Relaxed structures from a DFT study of the reaction O-H* + (O)2ZrCl2* → (O)3ZrCl* + HCl (later ligand exchange; following O-H* + ZrCl4 → O-ZrCl3* + HCl and then O-H* + O-ZrCl3* → (O)2ZrCl2* + HCl; the grafted Zr is bonded to two O and one OH of the surface) on hydroxylated α-Al2O3(0001), with 15.3 bridging OH per nm²

They can include metastable forms and reference structures, such as a clean host or a free molecule. Learned potentials proposed many of the starting structures, and made any amorphous part.

A slab (Al49Cl2H19O84Zr), relaxed in r2SCAN+rVV10 with the first 35 atoms held:
155
Lattice="12.5758 0 0 -6.2879 10.891 0 0 0 22.5" pbc="T T F"
Al 0.001 0 6
Al 8.085 1.556 6
Al 3.594 3.112 6
Al -0.897 4.668 6
Al 7.187 6.224 6
Al 2.696 7.78 6
Al -1.796 9.335 6
O 11.002 0.59 6.137
O 1.299 1.069 6.137
O 3.871 1.453 6.137
O 6.511 2.146 6.137
O 9.383 2.625 6.137
O -0.621 3.009 6.137
O 2.019 3.702 6.137
O 4.892 4.181 6.137
O 7.464 4.565 6.137
O -2.472 5.258 6.137
O 0.401 5.737 6.137
O 2.972 6.121 6.137
O 5.612 6.814 6.137
O -4.091 7.293 6.137
O -1.519 7.677 6.137
O 1.121 8.369 6.137
O 3.994 8.848 6.137
O 6.565 9.233 6.137
O -3.37 9.925 6.137
O -0.498 10.404 6.137
O 2.074 10.789 6.137
Al 5.391 1.038 7.002
Al 0.899 2.594 7.002
Al 8.984 4.149 7.002
Al 4.492 5.705 7.002
Al 0.001 7.261 7.002
Al -4.49 8.817 7.002
Al 3.594 10.373 7.002
Al 2.694 0.52 7.279
Al 10.78 2.074 7.282
Al 6.288 3.631 7.282
Al 1.798 5.189 7.281
Al -2.694 6.742 7.28
Al 5.389 8.298 7.283
Al 0.902 9.854 7.281
O 4.278 0.066 8.277
O 6.79 0.558 8.281
O 9.6 0.937 8.281
O -0.217 1.62 8.277
O 2.297 2.112 8.278
O 5.103 2.485 8.28
O 7.87 3.177 8.284
O 10.381 3.674 8.281
O 0.612 4.043 8.275
O 3.377 4.732 8.275
O 5.893 5.222 8.278
O 8.699 5.6 8.282
O -1.116 6.29 8.277
O 1.399 6.785 8.277
O 4.209 7.155 8.277
O 6.975 7.844 8.282
O -3.093 8.338 8.282
O -0.286 8.715 8.276
O 2.483 9.404 8.28
O 4.994 9.895 8.277
O -4.772 10.267 8.282
Al 3.587 3.114 9.149
Al -0.896 4.672 9.145
Al 7.184 6.222 9.147
Al -1.795 9.338 9.133
Al 8.09 1.555 9.156
Al 2.7 7.779 9.162
Al 6.286 10.888 9.15
Al 5.393 1.036 9.605
Al 0.893 2.601 9.606
Al 8.985 4.152 9.613
Al 4.482 5.703 9.614
Al 0.011 7.262 9.612
Al -4.488 8.817 9.621
Al 3.594 10.369 9.616
O 1.308 8.28 10.449
O 8.371 0.136 10.468
O 11.184 0.473 10.476
O 1.097 0.959 10.453
O 3.87 1.653 10.47
O 6.696 2.032 10.465
O 9.198 2.533 10.483
O -0.629 3.218 10.462
O 2.203 3.591 10.461
O 4.705 4.059 10.452
O 7.466 4.779 10.479
O -2.292 5.151 10.483
O 0.211 5.627 10.452
O 2.976 6.342 10.462
O 5.801 6.693 10.457
O 8.306 7.176 10.477
O -1.525 7.888 10.455
O 3.814 8.74 10.465
O 6.561 9.444 10.463
O -3.163 9.834 10.468
O -0.68 10.301 10.479
Al 2.654 0.539 11.356
Al 10.778 2.064 11.414
Al 6.264 3.614 11.383
Al 1.809 5.215 11.441
Al -2.693 6.738 11.407
Al 5.386 8.277 11.403
Al 0.93 9.867 11.398
Al 8.07 1.593 11.732
Al 3.582 3.114 11.715
Al -0.866 4.672 11.697
Al 7.152 6.224 11.709
Al 2.679 7.797 11.742
Al -1.765 9.291 11.675
Al 6.258 10.875 11.726
O -4.746 10.476 12.548
O 6.937 0.463 12.61
O 9.595 1.141 12.599
O -0.417 1.503 12.627
O 2.497 1.978 12.619
O 5.112 2.612 12.552
O 7.61 3.097 12.643
O 0.636 4.274 12.6
O 3.17 4.615 12.619
O 6.011 5.104 12.582
O 8.69 5.736 12.643
O -1.286 6.206 12.564
O 1.571 6.677 12.591
O 4.22 7.307 12.559
O 6.78 7.741 12.621
O -2.935 8.238 12.564
H 7.522 8.365 12.609
O -0.241 8.893 12.564
O 2.29 9.34 12.613
O 5.147 9.751 12.613
H 4.895 0.668 12.68
O -1.906 3.537 12.675
H 8.193 3.862 12.693
H 3.887 5.259 12.725
H 0.659 6.991 12.658
H 3.049 9.944 12.662
O -2.121 10.886 12.655
H 9.859 4.007 12.882
H 7.308 0.187 13.453
H 9.787 1.455 13.484
Zr 0.895 2.613 13.527
H 5.244 2.837 13.473
H 6.276 4.875 13.474
H -1.4 6.221 13.513
H 8.707 6.169 13.502
H 4.33 7.497 13.49
H -2.955 8.361 13.528
H -0.129 9.082 13.496
H 5.475 9.499 13.48
H -4.484 10.365 13.481
H -2.456 10.673 13.639
Cl -3.131 9.94 15.108
Cl 0.748 2.651 15.926

A slab (Al49ClH18O84Zr), relaxed in r2SCAN+rVV10 with the first 35 atoms held:
153
Lattice="12.5758 0 0 -6.2879 10.891 0 0 0 22.5" pbc="T T F"
Al 0.001 0 6
Al 8.085 1.556 6
Al 3.594 3.112 6
Al -0.897 4.668 6
Al 7.187 6.224 6
Al 2.696 7.78 6
Al -1.796 9.335 6
O 11.002 0.59 6.137
O 1.299 1.069 6.137
O 3.871 1.453 6.137
O 6.511 2.146 6.137
O 9.383 2.625 6.137
O -0.621 3.009 6.137
O 2.019 3.702 6.137
O 4.892 4.181 6.137
O 7.464 4.565 6.137
O -2.472 5.258 6.137
O 0.401 5.737 6.137
O 2.972 6.121 6.137
O 5.612 6.814 6.137
O -4.091 7.293 6.137
O -1.519 7.677 6.137
O 1.121 8.369 6.137
O 3.994 8.848 6.137
O 6.565 9.233 6.137
O -3.37 9.925 6.137
O -0.498 10.404 6.137
O 2.074 10.789 6.137
Al 5.391 1.038 7.002
Al 0.899 2.594 7.002
Al 8.984 4.149 7.002
Al 4.492 5.705 7.002
Al 0.001 7.261 7.002
Al -4.49 8.817 7.002
Al 3.594 10.373 7.002
Al 2.696 0.521 7.281
Al 10.781 2.073 7.28
Al 6.288 3.631 7.279
Al 1.798 5.188 7.283
Al -2.694 6.743 7.28
Al 5.389 8.298 7.282
Al 0.9 9.853 7.281
O 4.274 0.065 8.278
O 6.79 0.559 8.273
O 9.602 0.932 8.276
O -0.214 1.622 8.283
O 2.295 2.115 8.279
O 5.107 2.489 8.273
O 7.871 3.178 8.28
O 10.381 3.673 8.278
O 0.612 4.045 8.279
O 3.378 4.733 8.277
O 5.893 5.227 8.274
O 8.699 5.603 8.279
O -1.118 6.29 8.283
O 1.395 6.779 8.281
O 4.206 7.155 8.28
O 6.972 7.848 8.282
O -3.092 8.34 8.284
O -0.289 8.709 8.278
O 2.482 9.398 8.277
O 4.997 9.893 8.28
O -4.774 10.27 8.285
Al 8.09 1.551 9.147
Al 3.592 3.112 9.147
Al -0.897 4.668 9.144
Al 7.185 6.225 9.141
Al -1.795 9.339 9.148
Al 0.004 0.003 9.154
Al 2.693 7.774 9.162
Al 5.393 1.04 9.607
Al 0.903 2.599 9.617
Al 8.983 4.146 9.607
Al 4.479 5.706 9.613
Al -0.002 7.26 9.618
Al -4.489 8.826 9.614
Al 3.593 10.362 9.609
O 1.303 8.269 10.449
O -0.674 10.294 10.45
O 8.366 0.121 10.453
O 11.194 0.468 10.465
O 1.116 0.969 10.489
O 3.879 1.683 10.45
O 6.705 2.032 10.458
O 9.2 2.513 10.459
O -0.639 3.221 10.46
O 2.201 3.607 10.468
O 4.724 4.076 10.451
O 7.472 4.788 10.465
O -2.3 5.152 10.474
O 0.194 5.627 10.476
O 2.968 6.34 10.469
O 5.797 6.697 10.46
O 8.296 7.194 10.476
O -1.527 7.894 10.483
O 3.81 8.738 10.467
O 6.57 9.446 10.48
O -3.191 9.819 10.486
Al 2.727 0.552 11.425
Al 10.77 2.052 11.379
Al 6.306 3.622 11.388
Al -2.708 6.743 11.386
Al 5.379 8.283 11.396
Al 0.915 9.854 11.379
Al 1.788 5.202 11.453
Al 8.06 1.572 11.719
Al 3.632 3.151 11.702
Al -0.908 4.673 11.7
Al 7.142 6.215 11.702
Al 2.667 7.781 11.741
Al -1.784 9.361 11.706
Al 6.267 10.882 11.722
O 5.158 2.644 12.537
O 6.945 0.441 12.605
O 9.6 1.091 12.554
O -0.446 1.525 12.625
O 2.564 2.037 12.616
O 7.682 3.1 12.62
O 10.501 3.562 12.581
H 8.442 3.703 12.635
O 0.58 4.242 12.636
O 3.162 4.628 12.624
O 6.035 5.096 12.603
O 8.677 5.815 12.626
O -1.316 6.21 12.61
O 1.559 6.664 12.603
O 4.219 7.307 12.56
O 6.765 7.737 12.633
O -2.972 8.275 12.635
H 7.575 8.26 12.585
O -0.257 8.882 12.573
O 2.28 9.324 12.612
O 5.15 9.758 12.613
H 3.04 9.929 12.627
O -2.201 10.857 12.609
H 4.798 0.619 12.699
H 3.856 5.296 12.742
H 0.651 6.984 12.701
O -4.781 10.636 12.68
H -4.358 9.899 13.124
H 7.342 0.158 13.432
H 6.415 4.81 13.436
H 9.8 1.24 13.477
Zr 0.947 2.555 13.497
H 5.277 2.838 13.466
H 10.634 3.351 13.506
H -1.63 5.981 13.487
H 8.642 6.259 13.476
H 4.325 7.506 13.49
H -2.556 8.072 13.478
H -0.112 9.2 13.465
H 5.501 9.495 13.466
Cl 0.612 2.584 15.904

A slab (Al49ClH18O84Zr), relaxed in r2SCAN+rVV10 with the first 35 atoms held:
153
Lattice="12.5758 0 0 -6.2879 10.891 0 0 0 22.5" pbc="T T F"
Al 0.001 0 6
Al 8.085 1.556 6
Al 3.594 3.112 6
Al -0.897 4.668 6
Al 7.187 6.224 6
Al 2.696 7.78 6
Al -1.796 9.335 6
O 11.002 0.59 6.137
O 1.299 1.069 6.137
O 3.871 1.453 6.137
O 6.511 2.146 6.137
O 9.383 2.625 6.137
O -0.621 3.009 6.137
O 2.019 3.702 6.137
O 4.892 4.181 6.137
O 7.464 4.565 6.137
O -2.472 5.258 6.137
O 0.401 5.737 6.137
O 2.972 6.121 6.137
O 5.612 6.814 6.137
O -4.091 7.293 6.137
O -1.519 7.677 6.137
O 1.121 8.369 6.137
O 3.994 8.848 6.137
O 6.565 9.233 6.137
O -3.37 9.925 6.137
O -0.498 10.404 6.137
O 2.074 10.789 6.137
Al 5.391 1.038 7.002
Al 0.899 2.594 7.002
Al 8.984 4.149 7.002
Al 4.492 5.705 7.002
Al 0.001 7.261 7.002
Al -4.49 8.817 7.002
Al 3.594 10.373 7.002
Al 2.697 0.519 7.281
Al 10.78 2.073 7.28
Al 6.288 3.631 7.28
Al 1.798 5.188 7.283
Al -2.694 6.744 7.279
Al 5.389 8.298 7.282
Al 0.9 9.853 7.281
O 4.276 0.066 8.277
O 6.791 0.56 8.275
O 9.602 0.934 8.278
O -0.214 1.621 8.285
O 2.295 2.115 8.281
O 5.106 2.489 8.276
O 7.87 3.179 8.281
O 10.382 3.672 8.279
O 0.612 4.043 8.279
O 3.376 4.732 8.279
O 5.891 5.226 8.277
O 8.698 5.602 8.279
O -1.117 6.289 8.278
O 1.397 6.78 8.28
O 4.206 7.155 8.279
O 6.971 7.847 8.281
O -3.092 8.337 8.278
O -0.287 8.71 8.275
O 2.483 9.4 8.277
O 4.995 9.896 8.28
O -4.773 10.269 8.282
Al 8.089 1.553 9.149
Al 3.592 3.112 9.149
Al -0.897 4.67 9.139
Al 7.185 6.225 9.145
Al -1.795 9.336 9.146
Al 2.695 7.777 9.161
Al -6.284 10.889 9.154
Al 5.394 1.039 9.609
Al 0.9 2.594 9.615
Al 8.979 4.149 9.608
Al 4.481 5.705 9.616
Al 0.002 7.264 9.614
Al -4.491 8.823 9.613
Al 3.593 10.367 9.61
O 1.307 8.271 10.448
O 8.366 0.126 10.455
O 11.192 0.476 10.473
O 1.114 0.961 10.485
O 3.873 1.673 10.457
O 6.701 2.036 10.462
O 9.198 2.518 10.463
O -0.637 3.22 10.466
O 2.194 3.598 10.477
O 4.712 4.072 10.459
O 7.47 4.792 10.47
O -2.301 5.155 10.471
O 0.196 5.629 10.467
O 2.97 6.338 10.47
O 5.797 6.7 10.461
O 8.298 7.193 10.47
O -1.519 7.891 10.472
O 3.81 8.741 10.466
O 6.563 9.453 10.47
O -3.177 9.81 10.464
O -0.674 10.296 10.454
Al 2.723 0.514 11.404
Al 10.769 2.058 11.384
Al 6.297 3.631 11.392
Al 1.79 5.211 11.442
Al -2.706 6.75 11.388
Al 5.38 8.288 11.395
Al 0.916 9.859 11.378
Al 12.552 0.001 11.727
Al 8.058 1.58 11.723
Al 3.614 3.12 11.707
Al -0.915 4.683 11.688
Al 7.148 6.237 11.709
Al 2.669 7.788 11.741
Al -1.784 9.348 11.709
O 5.145 2.645 12.545
O 6.946 0.446 12.609
O 9.602 1.103 12.558
O 2.53 1.988 12.629
O 7.673 3.106 12.624
O 10.511 3.562 12.578
H 8.422 3.722 12.639
O 0.572 4.283 12.63
O 3.142 4.598 12.636
O 6.033 5.11 12.605
O 8.675 5.817 12.637
O -1.311 6.203 12.611
O 1.567 6.668 12.601
O 4.217 7.31 12.557
O 6.766 7.764 12.624
O -2.931 8.238 12.622
H 7.515 8.381 12.613
O -0.246 8.884 12.57
O 2.283 9.331 12.612
O 5.14 9.77 12.614
H 3.048 9.93 12.626
O -4.761 10.469 12.578
O -2.21 10.846 12.615
H 4.792 0.608 12.696
O -0.422 1.528 12.651
H 0.657 6.981 12.703
H 3.847 5.251 12.77
H 7.347 0.157 13.432
H 6.418 4.824 13.436
H 9.801 1.235 13.484
Zr 0.943 2.619 13.497
H 5.271 2.835 13.474
H 10.599 3.368 13.511
H -1.646 5.966 13.476
H 8.637 6.312 13.459
H 4.332 7.501 13.488
H -2.502 8.036 13.456
H -0.102 9.195 13.464
H 5.497 9.479 13.456
H -4.42 10.454 13.471
Cl 0.677 2.525 15.911

A slab (Al49ClH18O84Zr), relaxed in r2SCAN+rVV10 with the first 35 atoms held:
153
Lattice="12.5758 0 0 -6.2879 10.891 0 0 0 22.5" pbc="T T F"
Al 0.001 0 6
Al 8.085 1.556 6
Al 3.594 3.112 6
Al -0.897 4.668 6
Al 7.187 6.224 6
Al 2.696 7.78 6
Al -1.796 9.335 6
O 11.002 0.59 6.137
O 1.299 1.069 6.137
O 3.871 1.453 6.137
O 6.511 2.146 6.137
O 9.383 2.625 6.137
O -0.621 3.009 6.137
O 2.019 3.702 6.137
O 4.892 4.181 6.137
O 7.464 4.565 6.137
O -2.472 5.258 6.137
O 0.401 5.737 6.137
O 2.972 6.121 6.137
O 5.612 6.814 6.137
O -4.091 7.293 6.137
O -1.519 7.677 6.137
O 1.121 8.369 6.137
O 3.994 8.848 6.137
O 6.565 9.233 6.137
O -3.37 9.925 6.137
O -0.498 10.404 6.137
O 2.074 10.789 6.137
Al 5.391 1.038 7.002
Al 0.899 2.594 7.002
Al 8.984 4.149 7.002
Al 4.492 5.705 7.002
Al 0.001 7.261 7.002
Al -4.49 8.817 7.002
Al 3.594 10.373 7.002
Al 2.696 0.519 7.281
Al 10.781 2.073 7.281
Al 6.287 3.63 7.281
Al 1.798 5.189 7.281
Al -2.693 6.744 7.279
Al 5.389 8.299 7.282
Al 0.9 9.854 7.281
O 4.275 0.065 8.279
O 6.79 0.56 8.276
O 9.601 0.939 8.281
O -0.215 1.62 8.282
O 2.295 2.114 8.278
O 5.103 2.487 8.278
O 7.871 3.179 8.283
O 10.382 3.673 8.281
O 0.613 4.043 8.274
O 3.376 4.734 8.276
O 5.892 5.223 8.277
O 8.698 5.6 8.283
O -1.117 6.29 8.277
O 1.399 6.785 8.277
O 4.209 7.156 8.278
O 6.974 7.843 8.284
O -3.092 8.334 8.281
O -0.287 8.712 8.276
O 2.483 9.405 8.279
O 4.996 9.896 8.279
O -4.773 10.265 8.28
Al -0.892 4.67 9.135
Al 7.182 6.22 9.144
Al -1.796 9.336 9.148
Al 8.085 1.553 9.152
Al 3.587 3.114 9.151
Al 2.699 7.782 9.16
Al -6.283 10.889 9.152
Al 5.384 1.038 9.611
Al 0.902 2.589 9.613
Al 8.981 4.151 9.608
Al 4.479 5.705 9.613
Al 0.009 7.269 9.611
Al -4.49 8.815 9.616
Al 3.595 10.373 9.614
O 1.308 8.283 10.448
O 8.372 0.139 10.464
O 11.187 0.478 10.475
O 1.113 0.951 10.472
O 3.859 1.669 10.461
O 6.696 2.035 10.462
O 9.197 2.538 10.484
O -0.625 3.218 10.463
O 2.194 3.601 10.467
O 4.7 4.067 10.451
O 7.463 4.78 10.478
O -2.293 5.152 10.477
O 0.208 5.633 10.452
O 2.975 6.349 10.463
O 5.801 6.697 10.458
O 8.306 7.178 10.483
O -1.513 7.893 10.471
O 3.814 8.744 10.464
O 6.564 9.444 10.47
O -3.18 9.803 10.466
O -0.678 10.299 10.459
Al 2.707 0.511 11.409
Al 10.775 2.066 11.405
Al 6.254 3.615 11.381
Al 1.807 5.226 11.439
Al -2.684 6.746 11.379
Al 5.385 8.282 11.4
Al 0.914 9.87 11.384
Al 8.063 1.595 11.727
Al 3.572 3.114 11.715
Al -0.868 4.678 11.678
Al 7.152 6.226 11.705
Al 2.676 7.806 11.739
Al -1.793 9.348 11.714
Al 6.263 10.883 11.72
O 5.104 2.633 12.539
O 6.947 0.459 12.611
O 9.594 1.15 12.597
O -0.419 1.506 12.632
O 2.467 1.994 12.633
O 7.603 3.097 12.648
O 0.622 4.304 12.609
O 3.16 4.619 12.621
O 6.008 5.112 12.58
O 8.689 5.723 12.64
O -1.29 6.2 12.587
O 1.572 6.688 12.594
O 4.218 7.313 12.557
O 6.78 7.739 12.632
O -2.937 8.207 12.613
H 7.519 8.37 12.632
O -0.253 8.895 12.577
O 2.284 9.346 12.612
O 5.141 9.76 12.606
H 3.042 9.952 12.649
O -4.765 10.437 12.574
O -2.227 10.846 12.62
H 4.775 0.608 12.697
O -1.909 3.547 12.673
H 8.177 3.868 12.699
H 3.886 5.255 12.722
H 0.662 7.007 12.677
H 9.84 4.011 12.83
H 7.358 0.176 13.431
H 9.783 1.48 13.477
Zr 0.877 2.638 13.516
H 5.26 2.79 13.468
H 6.27 4.864 13.468
H -1.476 6.021 13.509
H 8.678 6.179 13.487
H 4.327 7.508 13.487
H -2.541 8.029 13.468
H -0.109 9.214 13.468
H 5.475 9.501 13.467
H -4.458 10.535 13.475
Cl 0.809 2.483 15.939

A slab (Al49ClH18O84Zr), relaxed in r2SCAN+rVV10 with the first 35 atoms held:
153
Lattice="12.5758 0 0 -6.2879 10.891 0 0 0 22.5" pbc="T T F"
Al 0.001 0 6
Al 8.085 1.556 6
Al 3.594 3.112 6
Al -0.897 4.668 6
Al 7.187 6.224 6
Al 2.696 7.78 6
Al -1.796 9.335 6
O 11.002 0.59 6.137
O 1.299 1.069 6.137
O 3.871 1.453 6.137
O 6.511 2.146 6.137
O 9.383 2.625 6.137
O -0.621 3.009 6.137
O 2.019 3.702 6.137
O 4.892 4.181 6.137
O 7.464 4.565 6.137
O -2.472 5.258 6.137
O 0.401 5.737 6.137
O 2.972 6.121 6.137
O 5.612 6.814 6.137
O -4.091 7.293 6.137
O -1.519 7.677 6.137
O 1.121 8.369 6.137
O 3.994 8.848 6.137
O 6.565 9.233 6.137
O -3.37 9.925 6.137
O -0.498 10.404 6.137
O 2.074 10.789 6.137
Al 5.391 1.038 7.002
Al 0.899 2.594 7.002
Al 8.984 4.149 7.002
Al 4.492 5.705 7.002
Al 0.001 7.261 7.002
Al -4.49 8.817 7.002
Al 3.594 10.373 7.002
Al 2.696 0.519 7.281
Al 10.781 2.074 7.281
Al 6.287 3.63 7.281
Al 1.798 5.189 7.281
Al -2.694 6.744 7.279
Al 5.389 8.299 7.283
Al 0.9 9.854 7.281
O 4.274 0.065 8.278
O 6.79 0.56 8.277
O 9.6 0.939 8.281
O -0.215 1.62 8.282
O 2.295 2.114 8.278
O 5.103 2.487 8.278
O 7.871 3.178 8.284
O 10.382 3.673 8.281
O 0.613 4.043 8.274
O 3.376 4.734 8.276
O 5.891 5.223 8.277
O 8.698 5.6 8.283
O -1.117 6.29 8.277
O 1.399 6.785 8.278
O 4.209 7.156 8.278
O 6.974 7.843 8.284
O -3.092 8.334 8.281
O -0.287 8.712 8.276
O 2.483 9.405 8.279
O 4.996 9.897 8.279
O -4.773 10.265 8.28
Al -0.892 4.67 9.135
Al 7.181 6.22 9.144
Al -1.796 9.336 9.148
Al 8.085 1.553 9.153
Al 3.587 3.114 9.15
Al 2.698 7.782 9.16
Al -6.283 10.889 9.153
Al 5.384 1.037 9.611
Al 0.902 2.59 9.613
Al 8.981 4.151 9.608
Al 4.479 5.705 9.613
Al 0.009 7.269 9.611
Al -4.491 8.815 9.615
Al 3.595 10.373 9.614
O 1.308 8.283 10.448
O 8.371 0.139 10.465
O 11.186 0.478 10.475
O 1.112 0.951 10.472
O 3.859 1.669 10.461
O 6.695 2.035 10.462
O 9.197 2.538 10.484
O -0.625 3.218 10.465
O 2.194 3.6 10.467
O 4.7 4.068 10.451
O 7.463 4.78 10.478
O -2.293 5.151 10.478
O 0.208 5.633 10.452
O 2.975 6.348 10.464
O 5.801 6.697 10.458
O 8.305 7.178 10.483
O -1.513 7.893 10.471
O 3.814 8.744 10.464
O 6.563 9.444 10.469
O -3.18 9.803 10.467
O -0.678 10.299 10.459
Al 2.707 0.511 11.408
Al 10.775 2.065 11.406
Al 6.254 3.615 11.382
Al 1.807 5.226 11.44
Al -2.684 6.746 11.379
Al 5.385 8.281 11.4
Al 0.914 9.87 11.384
Al 8.062 1.595 11.727
Al 3.572 3.114 11.714
Al -0.869 4.678 11.679
Al 7.151 6.225 11.705
Al 2.676 7.806 11.739
Al -1.793 9.348 11.714
Al 6.262 10.883 11.72
O 5.103 2.633 12.54
O 6.946 0.459 12.611
O 9.594 1.15 12.597
O -0.419 1.506 12.633
O 2.468 1.994 12.632
O 7.603 3.097 12.648
O 0.622 4.303 12.609
O 3.16 4.619 12.622
O 6.008 5.111 12.581
O 8.689 5.724 12.64
O -1.291 6.201 12.585
O 1.572 6.688 12.595
O 4.218 7.313 12.557
O 6.779 7.739 12.631
O -2.938 8.208 12.613
H 7.518 8.37 12.631
O -0.253 8.894 12.577
O 2.284 9.346 12.612
O 5.14 9.759 12.606
H 3.041 9.952 12.649
O -4.765 10.437 12.574
O -2.227 10.846 12.62
H 4.774 0.608 12.699
O -1.91 3.547 12.674
H 8.178 3.868 12.696
H 3.885 5.255 12.723
H 0.662 7.008 12.677
H 9.84 4.01 12.834
H 7.357 0.176 13.432
H 9.782 1.479 13.477
Zr 0.879 2.636 13.516
H 5.249 2.797 13.47
H 6.273 4.863 13.468
H -1.474 6.027 13.509
H 8.678 6.18 13.486
H 4.326 7.507 13.487
H -2.546 8.032 13.47
H -0.108 9.215 13.468
H 5.474 9.5 13.467
H -4.457 10.53 13.475
Cl 0.828 2.484 15.939
